Simulation summary

Q: What does HSE give for Mg4Zn3CdSe8 (#5) (ε_[001] = +4.5%, uniaxial)?
A: The conduction-band effective mass is 0.17 m₀.